First-principles data

With PET-OMAD-S (machine-learned potential), we obtain for In substituting for Ge (next to 3 Ge, 5 Mo and 2 Si) in Mo3Ge4Si2 (space group C2/m) (1 out of 12) a substitution energy of 1.20 eV.
Calculations on Co substituting for Rh in RhTi3Hf2 (space group R-3m) (1 out of 4) with r²SCAN yield a substitution energy of 1.34 eV.